Simulation summary

Crystal  Case  Theory  Remark  Result
cyclo[CCH(O)CHCHCHCH]* on Mo(111)  -  rev-vdW-DF2  -  net atoms-in-molecules (AIM) charge of the adsorbate -1.94 e; adsorbate-induced work function change, one adsorbate per 1.2 nm² -0.32 eV; top harmonic vibrational frequency of the adsorbed species 3067 cm-1
a free-standing (011) film of 4 cation layers cut from polar orthorhombic (Pca21) ZrO2  polar axis c, 1×2 cell, with 1 × (O²⁻ added on the positive face and O²⁻ taken off on the negative face) per 76 Å² cell, faces named by its polarization as cut  r2SCAN+rVV10  not checked against measurements; the film left that phase as it relaxed, and what it became depends on the search  average M–O_2c bond length on the negative polar face 2.06 Å; avg. O Bader charge (bound to 2 cations, negative polar face) -1.34 e; average M–O_3c bond length on the negative polar face 2.13 Å; avg. O Bader charge (bound to 3 cations, negative polar face) -1.31 e